DFT results

According to r²SCAN+rVV10, LiAgCl2 in No. 166 (-3% [0001] uniaxial strain, lateral dimensions fixed) has a direction-averaged hole mass mh (harmonic mean) of 0.999 m_e, a strain energy of 4.322 meV/atom and a uniaxial stress σ (positive in tension) of -2.255 GPa.
According to DFT (r2SCAN), HfZr2Nb2N5 in No. 160 (P = 8 GPa) has a change in cell volume of -2.605 %.
At the PET-OMat-S (machine-learned potential) level, ZrCrN2 in No. 187 (remark: not the ground state) shows an arithmetic mean of the Voigt and Reuss shear moduli of 57.38 GPa, an isotropic Young's modulus in the Voigt–Reuss–Hill (VRH) scheme of 151.7 GPa, a single-crystal elastic constant C11 of 184.8 GPa, a single-crystal elastic constant C12 of 146.8 GPa, a single-crystal elastic constant C13 of 56.74 GPa and a single-crystal elastic constant C33 of 408.0 GPa.
According to MACE-MPA-0 (machine-learned potential), CoNiTi2O6 in No. 146 has a single-crystal elastic constant C44 of 64.52 GPa.